* Zr12AlGaO2 [R-3], ε_biax = +0.5% in the (0001) plane: SevenNet-l3i5 (machine-learned potential) average volume per atom 20.2 Å3/atom
* Pt7Ni4 [P-1], ε_biax = -1% in the (010) plane: MEAM (force field) average volume per atom 13.5 Å3/atom
* SrCu2SiS4 [P-42c], under 3 GPa pressure: PBEsol average volume per atom 19.8 Å3/atom
* Hf3TiCr2Si4 [Amm2]: PBEsol average volume per atom 15.2 Å3/atom
* ordered Cd0.25Hg0.75S [R3m], +0.8% [1-100] uniaxial strain: PBEsol+D3(BJ) average volume per atom 24.8 Å3/atom
* Zn2HgTe3 [P1]: PBEsol average volume per atom 26.8 Å3/atom
* Sr2Pd3CuBi4 [P-4m2]: SevenNet-0 (machine-learned potential) average volume per atom 26.2 Å3/atom
* Ta5Mo [Cmmm]: MACE-MPA-0 (machine-learned potential) average volume per atom 17.8 Å3/atom